Pd6HfO8 [Fm-3m], gap: HSE06, wavelength: 270, period: 109, width: 33, height: 163; r2SCAN with the gap of HSE06, with independent particles; n_film(270 nm): 2.52; extinction coefficient k of the film at 270 nm: 1.62